First-principles data

C₃Hf₂Nb in C2/m | BEEF-vdW | density of electronic states g(E) within roughly 0.4 eV on either side of the Fermi level: 0.256 states/eV per atom
Ni10SiGe in P-1 | HSE | density of electronic states g(E) within roughly 0.4 eV on either side of the Fermi level: 0.309 states/eV per atom | spin polarisation near the Fermi level: -16.39 % | largest local spin magnetic moment μ_spin: 0.998 μ_B
La₃Rh₄Y in Cm | HSE12+SOC | density of electronic states g(E) within roughly 0.4 eV on either side of the Fermi level: 0.293 states/eV per atom | formation energy referenced to the Cmcm phases of LaRh and YRh: 6.561 meV atom⁻¹
CoMn₉Pt₂ in P-3m1 | PBEsol+SOC (remark: not the ground state) | density of electronic states g(E) within roughly 0.4 eV on either side of the Fermi level: 1.247 states/eV per atom | largest local spin magnetic moment μ_spin: 1.083 μ_B | largest orbital moment magnitude on any atom: 0.016 μ_B
CuIr₂Zn in P4mm | HSE | density of electronic states g(E) within roughly 0.4 eV on either side of the Fermi level: 0.509 states/eV per atom
NbPt₃ in Pm-3m | GGA-PBEsol | density of electronic states g(E) within roughly 0.4 eV on either side of the Fermi level: 1.138 states/eV per atom | maximum phonon frequency at Γ (simulation cell): 170.1 1/cm
Al₆Fe₂TiZr₃ in R3m | GGA-PBEsol | density of electronic states g(E) within roughly 0.4 eV on either side of the Fermi level: 0.982 states/eV per atom | spin polarisation near the Fermi level: -7.88 % | maximum phonon frequency at Γ (simulation cell): 488.4 1/cm | largest local spin magnetic moment μ_spin: 1.682 μ_B | formation energy referenced to the R-3m phases of Zr₂FeAl₃ and Ti₂FeAl₃: 5.593 meV atom⁻¹
CoMo in P4/mmm | SOGGA | density of electronic states g(E) within roughly 0.4 eV on either side of the Fermi level: 0.798 states/eV per atom